An O atom (bonded to 2 Ga and 1 Zn; 2.80 Å from the defect) at interstitial H (charge -1; as H on metal; nearest metals In at 1.7 Å, Zn at 2.5 Å, Ga at 2.7 Å, Ga at 2.7 Å and Ga at 3.6 Å) in InGaZnO4 quenched into the amorphous state at 3 K ps⁻¹ was studied in r²SCAN (remark: such values missed their lab check; a learned potential made the glass; usually not the lowest form at this charge; includes a lasting rearrangement of the glass), where its oxygen-17 quadrupolar coupling C_Q equals 4.71 MHz and its electric-field-gradient (EFG) asymmetry η equals 0.28.
Within r2SCAN+rVV10, Al0.83Sc0.17N:Gd (2.08 cat%), layered hexagonal structure with the layers fixed flat (zero stress, one Al39Sc8GdN48 special quasirandom structure (SQS)) is found to have an average Bader charge of Al of 2.52 e, an average Bader charge of Gd of 1.84 e, an average Bader charge of Sc of 1.88 e and an average Bader charge of N of -2.40 e.
The reaction H2S(g) → SH* + H* (dissociative adsorption) at two bonded surface atoms (bare Ge and bare Ge) on otherwise H-terminated Ge(110) (1.36 nm² surface cell) was studied in HSE06-D3(BJ)//r2SCAN+rVV10 (remark: r2SCAN+rVV10 missed its lab check on barriers), where its forward reaction barrier from the adsorbed state equals 0.51 eV, its E_TS − E(separated reactants) equals -0.30 eV and its reverse reaction barrier equals 1.62 eV.
Within r²SCAN, interstitial Ar (Ar_{i}) in rhombohedral BaTiO3 is found to have a shortest Ar–Ti separation, defect charge +4 of 2.35 Å.
Within r2SCAN on r2SCAN+rVV10 geometries, a surface Ta atom (bonded to H and 10 Ta; level with the adsorbate-free surface's top heavy atom; one of 2 alike) beside reacted HCl (split into Cl (on Ta) and H (on Ta)) on clean (110) surface of tantalum (coverage 0.81 × 10¹⁴ cm⁻²) (remark: other products may be lower) is found to have a net Bader charge of the tantalum atom in the ground state of 0.09 e, a final-state Bader charge of Ta, including the core-hole charge of -0.61 e and a spread of the Ta 4f7/2 initial-state shifts across like atoms (highest minus lowest) of 0.13 eV.
Within ωB97M-V//r2SCAN+rVV10, HBr on clean Si0.5Ge0.5(100), p(2×2) reconstruction with asymmetric (buckled) dimers (undissociated, 0.82 molecules/nm²) (remark: the same calculation in r2SCAN+rVV10 missed its lab check; one random arrangement of the alloy; at best metastable, as a reacted form is lower in r2SCAN+rVV10) is found to have an E_ads (negative for stable adsorption) of -0.29 eV.
The vacancy-H pair (V_{Hf}–H_{i}) in zircon-type HfSiO4 (q = 0, S = 1/2, approximately C1 symmetry) was studied in PBEsol on HSE06 geometries (remark: this charge is never the stable one), where its total spin population on the H atoms equals 0.00 electrons, its total spin population on the Hf atoms equals -0.01 electrons, its total spin population on the O atoms equals 1.02 electrons and its total spin population on the Si atoms equals -0.01 electrons.
The reaction Si-O + HBr → Si-Br + H-O of one molecule with one Si-O bond in OSG (SiCOH) with two methyl groups per three Si atoms (modeled as Si27C18O45H54) (one site selected for low final-state energy, d(Si–O) = 1.64 Å, ∠Si–O–Si = 134°, attacked Si with 3 O and 1 C neighbors, leaving O with 2 Si) was studied in r2SCAN on r2SCAN+rVV10 geometries (remark: not checked against measurements; the glass is a bond-switching model), where its energy of the molecular precursor state relative to the gas-phase molecule plus the empty glass equals 0.08 eV.